{"compound": "ordered Hf0.5Zr0.5TiAs", "space_group": "I4mm, tetragonal", "method": "HISS", "computed band gap [eV]": 0.00}